{"formula": "LaNi", "sg": "Cmcm", "xc": "HISS", "remark": "doubtful: it relaxed to a cell whose proportions differ from the given one's by over 8%", "average volume per atom [Å³ per atom]": 23}
{"formula": "Nb2Co2GaBi", "sg": "I-42d", "xc": "hybrid DFT (HSE06)", "theoretical bandgap energy [eV]": 1.3}
{"formula": "CsPbCO3H", "sg": "P-6m2", "case": "at 3 GPa", "xc": "DFT (r2SCAN)", "a-axis length [angstrom]": 5.364, "c lattice constant [angstrom]": 4.742, "mass per unit volume [g cm⁻³]": 5.637, "mean NN distance [angstrom]": 1.841, "shortest C nearest-neighbour distance [angstrom]": 1.291, "maximum distance from C to its first-shell neighbors [angstrom]": 1.291}
{"formula": "Hg5ZnS2Te4", "sg": "P3m1", "case": "+2% uniaxial strain along [1-100]", "xc": "DFT-PBEsol", "average volume per atom [Å³ per atom]": 30}
{"formula": "TaNbAl6", "sg": "Cmmm", "xc": "PET-OMAD-S (machine-learned potential)", "incompressibility [GPa]": 121}
{"formula": "Sn3GeO4", "sg": "P2/c", "xc": "DFT-PBEsol", "ΔEf [eV per atom]": -1.1}
{"formula": "TiPt2Al", "sg": "P4/mmm", "case": "-3% (001) biaxial strain", "xc": "SCAN", "average volume per atom [Å³ per atom]": 14}
{"formula": "V2Ir3Hg", "sg": "P4/mmm", "case": "on the lattice of V2Ir3Zn", "xc": "DFT-PBEsol", "D(E) averaged from about 0.2 eV below to about 0.2 eV above EF [states/eV per atom]": 0.861}
{"formula": "NbCrPt14", "sg": "P-1", "xc": "DFT (r2SCAN)", "a-axis length [angstrom]": 4.834, "lattice parameter b [angstrom]": 7.352, "c lattice constant [angstrom]": 7.378, "mass per unit volume [g cm⁻³]": 19.54, "mean NN distance [angstrom]": 2.740}
{"formula": "Mo2CrPtN", "sg": "P4/mmm", "xc": "MACE-MPA-0 (machine-learned potential)", "ΔEf [eV per atom]": -0.4}
{"formula": "MnPd2Sn", "sg": "Fm-3m", "xc": "DFT (r2SCAN)", "ΔEf [eV per atom]": -0.5}
{"formula": "C6H10N2O4", "sg": "Ibam", "case": "at 3 GPa", "xc": "rVV10", "remark": "without LO-TO splitting", "highest-frequency Γ mode without LO–TO splitting [1/cm]": 3142}